First-principles data

| Compound | Method | Log10 of the forward rate constant in s⁻¹ (200 °C) | Log10 of the forward rate constant in s⁻¹ (300 °C) | Log10 of the forward rate constant in s⁻¹ (400 °C) | Log10 of the backward rate constant in s⁻¹ (300 °C, per site at unit coverages) |
|---|---|---|---|---|---|
| the reaction WOBr2* → WBr2* + O* on W(110) | harmonic transition-state theory on RPBE//rev-vdW-DF2 | 10.5 | 10.8 | 11.0 | 1.9 |